Simulation summary

At the r2SCAN+D3(BJ) level, LuInO3 (space group Cmc21) (remark: doubtful) shows a hole mass (harmonic mean over directions) of 1.623 m_e.
At the r2SCAN+D3(BJ) level, C6H6AlIO2 (space group P-1) (remark: doubtful) shows a hole mass (harmonic mean over directions) of 2.581 m_e.
According to DFT-PBEsol, B2PAs (space group R3m) (-1.2% biaxial strain in the (10-10) plane) has a hole mass (harmonic mean over directions) of 0.254 m_e, an energy relative to the unstrained cell of 4.643 meV/atom and a mean in-plane stress, positive in tension of -4.932 GPa.
According to DFT-PBEsol, magnesium silicon nitride (space group Cm) (remark: doubtful) has a hole mass (harmonic mean over directions) of 1.286 m_e.
At the HLE16 level, lithium niobate-type magnesium titanium trioxide shows a hole mass (harmonic mean over directions) of 2.562 m_e.
At the DFT-r2SCAN level, Au3NbS3Se (space group R3m) shows a hole mass (harmonic mean over directions) of 0.585 m_e, a shear modulus (Hill average) of 19.24 GPa, a Young's modulus (Hill average) of 49.30 GPa, an elastic constant C11 of 62.15 GPa and an elastic constant C12 of 22.90 GPa.
According to PBEsol+D3(BJ), C3H6N10O3 (space group P1) has a hole mass (harmonic mean over directions) of 1.877 m_e.
According to N12, CH4N2Se (space group P21212) (at 3 GPa) (remark: doubtful) has a hole mass (harmonic mean over directions) of 1.006 m_e.
At the vdW-DF-cx level, Sr2TeBr2 (space group R-3m) shows a hole mass (harmonic mean over directions) of 0.670 m_e, a shear modulus (Hill average) of 12.59 GPa, a Young's modulus (Hill average) of 32.42 GPa, an elastic constant C11 of 50.12 GPa and an elastic constant C12 of 16.38 GPa.
According to r2SCAN+D3(BJ), C4H6O2 (space group Fdd2) (remark: doubtful) has a hole mass (harmonic mean over directions) of 4.684 m_e.
According to HSE06+D3, C3H9ClSi (space group P21/m) (+1% biaxial strain in the (100) plane) (remark: doubtful) has a hole mass (harmonic mean over directions) of 2.252 m_e.
At the DFT (LDA) level, Cs2AuCuTe2 (space group C2/m) shows a hole mass (harmonic mean over directions) of 0.485 m_e.
At the r2SCAN+rVV10 level, Pb2Sn6Se7S (space group Cm) (-1% biaxial strain in the (010) plane) shows a hole mass (harmonic mean over directions) of 0.154 m_e, an energy relative to the unstrained cell of 1.078 meV/atom and a mean in-plane stress, positive in tension of -0.609 GPa.
According to OFR2, C6H8N2O2 (space group P21/c) (at 2 GPa) has a hole mass (harmonic mean over directions) of 2.319 m_e.
At the DFT-PBEsol level, SrHOF (space group P63mc) (remark: doubtful: two programs disagree under PBEsol) shows a hole mass (harmonic mean over directions) of 6.778 m_e.
At the TASK level, Sc2VAsO8 (space group I-4) (-1% uniaxial strain along [001]) (remark: doubtful: the differences between the cells may be largely numerical noise or rounding) shows a hole mass (harmonic mean over directions) of 2.624 m_e.